crystal & system & method & remark & result \\
\hline
dried amorphous SiO2, with strained, exposed Si and 1.4 free OH per nm² & C atom (bonded to 3 H and C; one of 2 alike) of intact adsorbed AlMe2(OiPr), coverage 0.69 per nm² & HSE06 ΔSCF on r²SCAN+rVV10 geometries & not checked against measurements; one small patch, and a learned potential made the glass; the surface is metastable, as it has a lower form; at best metastable, as a reacted form is lower & C 1s XPS chemical shift vs. C bonded to 3 H and one C in gaseous Me2Al(OiPr) 0.62 eV \\
Ru(0001), with a quarter layer of O in hcp hollows (2×2) & C atom (bonded to H and 2 C) of intact adsorbed acetylacetone (enol), coverage 0.99 per nm² & RPBE ΔSCF on r²SCAN+rVV10 geometries & not checked against measurements & core-level C 1s binding-energy shift (relative to C bonded to H and 2 C in gaseous Hacac, after adding the adsorbate-free surface's work function) -0.76 eV \\
clean Mo(110) surface & C atom (in C10H9ClHf; bonded to 2 C and Hf, and to 2 Mo of the surface) of reacted HfCp2Cl2 (split into C10H9ClHf (on Mo), H (on Mo) and Cl (on Mo)), adsorbed at an areal density of 0.89/nm² & RPBE ΔSCF on r²SCAN+rVV10 geometries & not checked against measurements; other products may be lower & core-level C 1s binding-energy shift (relative to C bonded to H, 2 C and Hf in gaseous HfCp2Cl2, after adding the adsorbate-free surface's work function) -1.64 eV \\
bare a-InGaZnO$_4$ surface & C atom (bonded to 3 H and Al, and to In of the surface) of intact adsorbed AlMe3, adsorbed at an areal density of 0.86/nm² & PBEsol ΔSCF on r²SCAN+rVV10 geometries & not checked against measurements; one small patch, and a learned potential made the glass; at best metastable, as a reacted form is lower & C 1s core-level shift (CLS) referenced to C coordinated by 3 H and Al in the free AlMe3 molecule 0.06 eV \\
hydroxylated monoclinic HfO2(-111), with 2.3 terminal OH and 2.3 bridging OH per nm² & C atom (bonded to H and 2 C; one of 5 alike) of intact adsorbed PhSH, coverage 0.76 per nm² & r²SCAN ΔSCF on r²SCAN+rVV10 geometries & not checked against measurements & core-level C 1s binding-energy shift (relative to C bonded to H and 2 C in gaseous PhSH, 1.39 and 1.39 Å from its heavy neighbours) -0.62 eV; initial-state part of the C 1s shift (relative to C bonded to H and 2 C in gaseous PhSH, 1.39 and 1.39 Å from its heavy neighbours) 0.40 eV; final-state (screening) part of the C 1s shift (relative to C bonded to H and 2 C in gaseous PhSH, 1.39 and 1.39 Å from its heavy neighbours) -1.02 eV \\
bare α-Al2O3(0001) & C atom (bonded to H and 2 C, and to Al of the surface) of intact adsorbed thiophene, coverage 0.73 per nm² & HSE06 ΔSCF on r²SCAN+rVV10 geometries & not checked against measurements & core-level C 1s binding-energy shift (relative to C bonded to H and 2 C in gaseous thiophene) 0.29 eV \\
clean (110)-oriented RuAl surface & C atom (in C2CoNO3; bonded to O and Co) of reacted Co(CO)3(NO) (split into C2CoNO3 (on Al and Ru) and CO (on Ru)), adsorbed at an areal density of 1.00/nm² & RPBE ΔSCF on r²SCAN+rVV10 geometries & not checked against measurements; other products may be lower & C 1s BE shift (adsorbate-free surface WF added, ref. C bound to O and Co in Co(CO)$_3$(NO) gas) -3.34 eV \\
diamond cubic Si & nearest-neighbor C$_{\mathrm{Si}}$–Ni$_{\mathrm{i}}$ pair, charge 0, atom: C with 4 Si at 2.00 to 2.02 Å, part of the defect & PBEsol ΔSCF on r²SCAN geometries & such values missed their lab check; one k-point can split like atoms by about 0.3 eV & C 1s core-level binding energy shift relative to substitutional C on the Si site in charge state 0 -0.13 eV \\
clean (10$\bar{1}$0)-oriented AlN surface & C atom (in C5H7O2; bonded to 3 H and C; C-C 1.53 Å) of reacted acetylacetone (enol) (split into C5H7O2 (on Al and N) and H (on N)), adsorbed at an areal density of 1.08/nm² & PBEsol ΔSCF on r²SCAN+rVV10 geometries & not checked against measurements; other products may be lower & ΔBE(C 1s) vs. C bonded to 3 H and C in Hacac(g) (heavy neighbor at 1.50 Å) -2.16 eV \\
4H-SiC & F$_{\mathrm{i}}$ center, 4H polytype, charge +1, atom: C with 1 F at 1.50 Å and 3 Si at 1.86 to 1.88 Å, 1.5 Å from the defect & HSE06 ΔSCF on r²SCAN geometries & such values missed their lab check & C 1s binding energy shift with respect to the corresponding site in the pristine bulk 2.71 eV; C 1s core-level shift with respect to the site-averaged pristine bulk value 2.73 eV \\